- alpha-niobium hemicarbide (Pnma), Si replacing C, 1-in-8 replacement: PBEsol substitutional energy 2.99 eV
- trigonal RbGeVCl6 (P312), (11-20) face, thickness t = 13.0 Å: HSE06 largest local spin magnetic moment μ_spin 1.821 Bohr magnetons